Simulation summary

With DFT (r2SCAN), we obtain for δ2-MoN (+1.5% uniaxial strain along [1-100], other dimensions held) a mean density of states in a window of roughly ±0.2 eV centred on EF of 0.450 states/eV per atom and a ⟨vF⟩ of 7.186 10⁵ m/s.
Calculations on ordered Hf0.75Ti0.25N in C2/m (-0.75% biaxial strain in the (010) plane) with DFT (PBE) yield a mean density of states in a window of roughly ±0.2 eV centred on EF of 0.377 states/eV per atom, a total energy per atom referenced to zero strain of 2.036 meV atom⁻¹ and a mean biaxial stress (tension positive) of -3.877 GPa.
With DFT (PBEsol), we obtain for Zn3CSe in P3m1 a mean density of states in a window of roughly ±0.2 eV centred on EF of 0.087 states/eV per atom.
Calculations on BaAu4Sb2 in R-3m with RPBE+D3 yield a mean density of states in a window of roughly ±0.2 eV centred on EF of 0.248 states/eV per atom.
With WC, we obtain for RuIrGeSi in Pmn2_1 a mean density of states in a window of roughly ±0.2 eV centred on EF of 0.316 states/eV per atom.
With DFT (r2SCAN), we obtain for ordered W0.5Mo0.5 in Pmm2 (-2.4% uniaxial strain along [010]) a mean density of states in a window of roughly ±0.2 eV centred on EF of 0.483 states/eV per atom.
With DFT (PBEsol), we obtain for Si5C in I-4m2 (+2% uniaxial strain along [001]) a mean density of states in a window of roughly ±0.2 eV centred on EF of 0.081 states/eV per atom.
With DFT (PBE), we obtain for Ca2RuNbO6 in P4/mmm (at 1.5 GPa) a mean density of states in a window of roughly ±0.2 eV centred on EF of 0.332 states/eV per atom, a spin polarization P close to the Fermi level of -0.04 % and a maximum site-projected spin moment of 0.283 μB.
With PBEsol+SOC, we obtain for B2 AuZn (-1.2% biaxial strain in the (001) plane) a mean density of states in a window of roughly ±0.2 eV centred on EF of 0.236 states/eV per atom and a ⟨vF⟩ of 14.88 10⁵ m/s.
Calculations on ReFeB8 in C2/m with revPBE yield a mean density of states in a window of roughly ±0.2 eV centred on EF of 0.238 states/eV per atom.
Calculations on VTiGe2 in Amm2 (on the lattice of HfTiGe2) with DFT (r2SCAN) yield a mean density of states in a window of roughly ±0.2 eV centred on EF of 0.731 states/eV per atom and a ⟨vF⟩ of 3.064 10⁵ m/s.
Calculations on YReOs2Si2 in Cmmm (at 3 GPa) with DFT (LDA) yield a mean density of states in a window of roughly ±0.2 eV centred on EF of 0.710 states/eV per atom.
With revPBE, we obtain for Cr2PtSe2Te4 in P3m1 (+3% biaxial strain in the (0001) plane) a mean density of states in a window of roughly ±0.2 eV centred on EF of 0.455 states/eV per atom, a spin polarization P close to the Fermi level of 34.33 % and a maximum site-projected spin moment of 2.768 μB.
Calculations on TiAlC2 in P4/mmm with DFT (PBE) yield a mean density of states in a window of roughly ±0.2 eV centred on EF of 0.531 states/eV per atom, a ⟨vF⟩ of 4.228 10⁵ m/s, a Hill shear modulus of 109.7 GPa, a modulus of elasticity (Hill average) of 281.1 GPa, a second-order elastic constant C11 of 376.7 GPa and a second-order elastic constant C12 of 153.0 GPa.
With DFT (LDA), we obtain for ordered Mo0.5W0.5PCl in P-6m2 a mean density of states in a window of roughly ±0.2 eV centred on EF of 0.734 states/eV per atom.
With PW91, we obtain for WGe2 in I4/mmm (+0.75% uniaxial strain along [001]) a mean density of states in a window of roughly ±0.2 eV centred on EF of 0.294 states/eV per atom and a ⟨vF⟩ of 4.699 10⁵ m/s.
With DFT (PBE), we obtain for TiW4 in C2/m (-2.25% uniaxial strain along [010], other dimensions held) a mean density of states in a window of roughly ±0.2 eV centred on EF of 0.607 states/eV per atom, a total energy per atom referenced to zero strain of 10.93 meV atom⁻¹ and a uniaxial stress (tension positive) of -9.631 GPa.
Calculations on TiLi2Al in Fm-3m with PBE+SOC yield a mean density of states in a window of roughly ±0.2 eV centred on EF of 0.573 states/eV per atom and a ⟨vF⟩ of 3.368 10⁵ m/s.
With DFT (PBE), we obtain for ordered PbGe0.5Sn0.5 in P3m1 a mean density of states in a window of roughly ±0.2 eV centred on EF of 0.306 states/eV per atom and a ⟨vF⟩ of 3.929 10⁵ m/s.
Calculations on ordered NiGe0.5Si0.5 in Pmc2_1 with DFT (PBE) yield a mean density of states in a window of roughly ±0.2 eV centred on EF of 0.302 states/eV per atom.
Calculations on ordered W0.5Mo0.5N in P6_3/mmc (-1.5% biaxial strain in the (0001) plane) with DFT (PBEsol) yield a mean density of states in a window of roughly ±0.2 eV centred on EF of 0.354 states/eV per atom.
Calculations on an atomically thin sheet of TiSSe (+1.5% uniaxial strain in its plane, at right angles to a shortest lattice vector) with WC yield a mean density of states in a window of roughly ±0.2 eV centred on EF of 0.250 states/eV per atom.
Calculations on LuAuGe in P6_3mc (+0.5% uniaxial strain along [0001]) with DFT (PBEsol) (remark: doubtful) yield a mean density of states in a window of roughly ±0.2 eV centred on EF of 0.155 states/eV per atom.
Calculations on Pd3AgCuIn in P-6m2 (at 2.5 GPa) with DFT (PBE) yield a mean density of states in a window of roughly ±0.2 eV centred on EF of 0.376 states/eV per atom.